Computed values

r2SCAN+rVV10 predicts that KLiY2Ge2S6 [R-3] has a shear modulus of 18 GPa and an elastic modulus (E) of 45 GPa. PBEsol predicts that Ta5C3N3 [C2/m] has a shear modulus of 169 GPa and an elastic modulus (E) of 422 GPa. r²SCAN predicts that Ru4Zn2Si3 [R-3m] has a shear modulus of 75 GPa and an elastic modulus (E) of 200 GPa. r²SCAN gives MgRe2N4 [P-3m1] a shear modulus of 60 GPa and an elastic modulus (E) of 156 GPa. r2SCAN+rVV10 predicts that In2Se [P-3m1] has a shear modulus of 18 GPa and an elastic modulus (E) of 47 GPa. r²SCAN predicts that Li2Co12Ni7 [P-3m1] has a shear modulus of 75 GPa and an elastic modulus (E) of 198 GPa. r2SCAN+rVV10 predicts that Pb3TiO8 [P2/c] has a shear modulus of 57 GPa and an elastic modulus (E) of 152 GPa. r²SCAN gives Ru7IrB16 [Pmm2] a shear modulus of 162 GPa and an elastic modulus (E) of 411 GPa. r²SCAN gives Rh3AgSn2 [C2/m] a shear modulus of 55 GPa and an elastic modulus (E) of 149 GPa. r²SCAN gives LiMg7B16 [P6/mmm] a shear modulus of 123 GPa and an elastic modulus (E) of 288 GPa. r2SCAN+rVV10 predicts that Bi2RhIrSe2 [P21] has a shear modulus of 71 GPa and an elastic modulus (E) of 180 GPa. r²SCAN gives Ni7CuGe4 [Pm] a shear modulus of 44 GPa and an elastic modulus (E) of 123 GPa.